Simulation summary

* Al3Ca2FO6 (P-1, No. 2): r²SCAN mean electron mass 0.47 m_e
* AlGaPt4Sc2 (P4/mmm, No. 123): r²SCAN computed band gap with spin-orbit coupling 0.00 eV
* C14H14N4O6 (P-1): r2SCAN with spin–orbit coupling valence spin splitting 0.00 meV, valence spin splitting coefficient α 0.00 eV Å, conduction spin splitting 0.00 meV, conduction spin splitting coefficient α 0.00 eV Å
* C15H17N3O2 (P21, No. 4): r2SCAN+rVV10 electron mass (at 12° from the normal to the bc plane) 2.0 m_e, electron mass (along b) 3.3 m_e, electron mass (at 12° from c) 3.5 m_e
* Br2HfI2 (P2/c, No. 13): r2SCAN+rVV10 energy of formation -1.3 eV/atom
* C2GaSnV4 (P-6m2, No. 187), 119Sn nuclear gamma resonance (NGR) spectrum: r²SCAN isomer shift against CaSnO3 or SnO2 (Sn) 1.89 mm/s, quadrupole splitting (Sn) 2.16 mm/s, field gradient Vzz (Sn) -26.1 ×10²¹ V/m², field gradient's asymmetry (Sn) 0.00
* AuCo2Ti2 (P4/mbm, No. 127): r²SCAN nearest neighbours (Ti–Co) 2.46 Å, nearest neighbours (Co–Au) 2.68 Å
* AlAu6Cu (I4/mmm, No. 139): r²SCAN permittivity at 633 nm (ε1) -14, permittivity at 633 nm (ε2) 5.9
* InRh2Y6 (Immm, No. 71): r²SCAN energy of formation -0.6 eV/atom
* CuFe2Pd8 (C2/m, No. 12): r²SCAN states at the Fermi level per eV per atom of its element (Fe 3d) 0.80, states at the Fermi level per eV per atom of its element (Pd 4d) 0.45, states at the Fermi level per eV per atom of its element (Cu 3d) 0.24
* CaMg3Rh (P21/m, No. 11): r²SCAN field gradient Vzz (Ca) 2.82 ×10²¹ V/m², field gradient's asymmetry (Ca) 0.53, quadrupole coupling size (Ca) 2.78 MHz, highest NQR line (Ca) 0.579 MHz, field gradient Vzz (Rh) 5.25 ×10²¹ V/m², field gradient's asymmetry (Rh) 0.97
* MoNi2W (Pm, No. 6): r²SCAN unscreened plasma energy of free electrons 5.41 eV, least unscreened plasma energy over polarisations 3.88 eV, lowest plasmon 17.42 eV, sunlight absorbed by an opaque piece 36 %, daylight through a 10 nm film 14 %, width of hyperbolic range 0.00 eV
* Cu6F11MgO (P1, No. 1): HSE06 computed band gap 0.0 eV
* Ti2Mn4Ga3C3 (C2/c): r²SCAN electrons per atom (filled shells, Ga 4p) 2.4, band centre from the Fermi level (filled shells, Ga 4p) -3.63 eV, electrons per atom (filled shells, C 2p) 3.4, band centre from the Fermi level (filled shells, C 2p) -4.51 eV
* La7Ir2Sn2 (Imm2), 193Ir Mössbauer spectrum: r²SCAN mean isomer shift against Ir metal 2.85 mm/s
* AlLa2Mg (P4/mmm, No. 123): r²SCAN (remark: metallic, and in good metals electrons carry most of the heat) electronic thermal conductivity by Wiedemann Franz at 300 K (PBEsol) 7.3 W/(m K), bulk over shear modulus 1.85, longitudinal sound speed 3.86 km/s, transverse sound speed 2.16 km/s, mean sound speed 2.40 km/s, Debye temperature 231 K, minimum lattice thermal conductivity 0.48 W/(m K)
* As2CaCoNi (I-4m2, No. 119): r²SCAN nearest neighbours (Co–As) 2.35 Å, nearest neighbours (Ni–As) 2.35 Å, nearest neighbours (Ca–As) 3.12 Å
* Cs3O8P2Pm (P-3m1, No. 164): r²SCAN electron density of states mass 0.68 m_e, effective density of conduction states at 300 K 1.4e+19 per cm³, distance to the next conduction band 0.43 eV, hole mass 7.6 m_e, hole density of states mass 15 m_e, effective density of valence states at 300 K 1.4e+21 per cm³
* barium chromate (BaCrO4) (P21/c, No. 14): r²SCAN elastic constant (C11) 126 GPa, elastic constant (C12) 27.8 GPa, elastic constant (C13) 28.6 GPa, elastic constant (C22) 102 GPa, elastic constant (C23) 31.1 GPa, elastic constant (C33) 89.1 GPa
* Al2Cl8GaIn (P-3m1, No. 164): r2SCAN+rVV10 quadrupole coupling size (Ga) 4.32 MHz, highest NQR line (Ga) 2.16 MHz, field gradient Vzz (Al) -0.93 ×10²¹ V/m², field gradient's asymmetry (Al) 0.00, quadrupole coupling size (Al) 3.30 MHz, highest NQR line (Al) 0.989 MHz
* Cs2O13P4Ru (P-1, No. 2): r²SCAN energy of formation -2.2 eV/atom
* PtSiY (Pnma, No. 62): r²SCAN plasma frequency 4.03 eV, rms Fermi velocity 5.36 ×10⁵ m/s, resistivity times mean free path 17.1 ×10⁻¹⁶ Ω m², lowest plasma frequency 3.32 eV, highest plasma frequency 5.06 eV, resistivity times mean free path along best axis 10.7 ×10⁻¹⁶ Ω m²
* Fe3GeRh4 (P4/mmm, No. 123): r²SCAN interband ε2 (3 eV) 19, interband ε2 (5 eV) 7.6
* DyFO4S (Pnma, No. 62): r²SCAN (remark: 4f levels left out) energy above hull 0.0 meV/atom, density 5.03 g/cm³